CsRb2NbSe3Te (Cm, #8), [010] axis strained uniaxially by +2%; DFT-HSE06; maximum distance from Rb to its first-shell neighbors: 3.778 Å